1. AlInAuAgTe4 [I-4, tetragonal], temperature: 300, bands: hse06, carriers: electrons, doping: 19: AMSET without the carriers' screening of phonons (r2SCAN's bands fitted to HSE06's, with spin-orbit coupling) Seebeck coefficient calculated with AMSET at room temperature and an electron concentration of 10¹⁹ cm⁻³ -75 μV/K, n-type PF_max at room temperature calculated with AMSET 4.4 μW/(cm K²), (S²σ)_max along the best-performing axis (n-type, T = 300 K, AMSET) 4.6 μW/(cm K²), best-to-worst-axis S²σ ratio at room temperature from AMSET, at the electron concentration that maximizes the best-axis S²σ 1.2, maximum n-type thermoelectric figure of merit at room temperature for an assumed κ_L 0.12